formula, space group, theory, mean atomic volume [Å³ per atom]
orthorhombic Hf2ZrVO8 (hafnium zirconium vanadium oxide), #65, MACE-MPA-0 (machine-learned potential), 12.3